Computed values

Q: What does PET-OMAD-S (machine-learned potential) give for Ta3Nb2N5 [Amm2, No. 38] (-1% (001) biaxial strain)?
A: The E_strained − E_unstrained is 4.758 meV per atom and the half-trace of the in-plane stress tensor (compression negative) is -7.108 GPa.

Task: estimate the DFT-PBE result for SnSi3 [P3m1, No. 156] (+1.6% (0001) biaxial strain).
Answer: E_strained − E_unstrained 5.753 meV per atom and half-trace of the in-plane stress tensor (compression negative) 2.382 GPa

Q: What does PET-MAD-S 1.6+D3(BJ) (machine-learned potential) give for LiGaAsCl [I212121] (+2% biaxial strain in the (010) plane, other dimensions held)?
A: The E_strained − E_unstrained is 3.611 meV per atom and the half-trace of the in-plane stress tensor (compression negative) is 1.243 GPa.

Task: estimate the SevenNet-l3i5+D3(BJ) (machine-learned potential) result for Al2PAs [R3m, No. 160] (under uniaxial strain of +1.5% in the [11-20] direction).
Answer: E_strained − E_unstrained 1.478 meV per atom and uniaxial stress σ (positive in tension) 1.480 GPa

Q: What does DFT-PBEsol give for Pb2SSe [P4/mmm] (+2% uniaxial strain along [001], other dimensions held)?
A: The E_strained − E_unstrained is 4.287 meV per atom and the uniaxial stress σ (positive in tension) is 2.490 GPa.

Q: What does DFT-PBE give for GeSi3 [P3m1] (-1% biaxial strain in the (10-10) plane)?
A: The E_strained − E_unstrained is 2.600 meV per atom and the half-trace of the in-plane stress tensor (compression negative) is -1.988 GPa.

Q: What does DFT-PBE give for GeSiO4 [Cmmm, No. 65] (under uniaxial strain of +2% in the [010] direction)?
A: The E_strained − E_unstrained is 4.310 meV per atom and the uniaxial stress σ (positive in tension) is 7.899 GPa.

Q: What does DFT-r2SCAN give for Ba2TiSnO6 [P4/mmm, No. 123] (+2% (001) biaxial strain)?
A: The E_strained − E_unstrained is 9.913 meV per atom and the half-trace of the in-plane stress tensor (compression negative) is 6.017 GPa.